crystal	space group	case	theory	remark	result
tetragonal MgHgSn2P4 (magnesium mercury tin phosphide)	I-4	-	r2SCAN+rVV10	-	volume per atom 24.9 Å³/atom
MgGaAsS	R3m	-	r2SCAN	-	modulus of elasticity in shear 31 GPa; E 80 GPa
rhombohedral B1 Be1 Ga1 O4(01-12) slab	R3	-	r2SCAN	may be polar	γ_surf 1.49 J/m^2
rhombohedral Mg1 Sb2 Te4	R-3m	-	r2SCAN+rVV10	-	modulus of elasticity in shear 20 GPa; E 49 GPa
monoclinic Ca2Zr3O8 (calcium zirconium oxide)	C2/m	-	r2SCAN0	-	enthalpy of formation -3.63 eV atom⁻¹
Mn3FeGe4	R3	-	r2SCAN	-	modulus of elasticity in shear 58 GPa; E 144 GPa
orthorhombic Na4AgAlTe4 (sodium silver aluminum telluride)	Pbca	(101)-oriented surface	r2SCAN+rVV10	-	γ_surf 0.37 J/m^2
VO	P63/mmc	temperature: 300	r2SCAN+U	without scattering by spins	lattice thermal conductivity along the most conductive direction at 300 K (BTE, r2SCAN+U) 60.87 W/m-K; directionally averaged isotopically pure lattice thermal conductivity κ_lat at 300 K from the Boltzmann transport equation with r²SCAN+U 57.53 W/m-K; r2SCAN+U phonon thermal conductivity in the a direction at 300 K from Boltzmann transport theory 55.81 W/m-K; lattice thermal conductivity along the b axis at 300 K (BTE, r2SCAN+U) 55.81 W/m-K; lattice thermal conductivity along the c axis at 300 K (BTE, r2SCAN+U) 60.87 W/m-K